Computed values

With r²SCAN, we obtain for TiTaNb2Co8 in R3m (-1.5% biaxial strain in the (0001) plane) a DOS near E_F (about ±0.4 eV) of 1.320 states/eV per atom, a strain energy of 9.202 meV per atom and a half-trace of the in-plane stress tensor (compression negative) of -7.927 GPa.